Simulation summary

ScSbS3 [P21/m] was studied in r2SCAN+D3(BJ), where its average distance between Sb and its 3 nearest neighbours equals 2.539 Å. Within r2SCAN+D3(BJ), AsSb5 [Cm] is found to have an average distance between Sb and its 3 nearest neighbours of 2.832 Å.